first transition state in the aqueous oxidation of the Si-P bond of Si(OH)3-PH2 (a cluster model of phosphorus-doped silicon) by HO2⁻, 3 further explicit waters, etchant at 1 mol/L, multistep oxidation; at this point: Si-O forms / ωB97M-V/SMD//B3LYP-D4 / Si-P Wiberg bond order (bond to the leaving group) 0.86 / intrinsic atomic orbital charge on the central Si 1.62 e / intrinsic atomic orbital charge on the leaving P -0.23 e / Si-O Wiberg bond order (forming bond) 0.23
intermediate in the aqueous oxidation of the Si-P bond of Si(OH)3-PH2 (a cluster model of phosphorus-doped silicon) by H2O2, 3 further explicit waters, etchant at 1 mol/L, multistep oxidation; at this point: adduct / ωB97M-V/SMD//B3LYP-D4 / Si-P Wiberg bond order (bond to the leaving group) 0.80 / intrinsic atomic orbital charge on the central Si 1.63 e / intrinsic atomic orbital charge on the leaving P -0.24 e